Calculated properties

* a Si dangling bond (backed by three O) with P in place of the Si near the interface of SiO2 on the polar faces of 4H-SiC, 4.6 Å into the amorphous SiO2 from interface 1, the Si face, (0001), of 4H-SiC against SiO2: HISS (remark: one site in one model; shallow levels aren't counted) favored charge state with the Fermi energy at the 4H-SiC VBM 1 e, stable charge q for a Fermi energy at the 4H-SiC conduction-band edge 0.00 e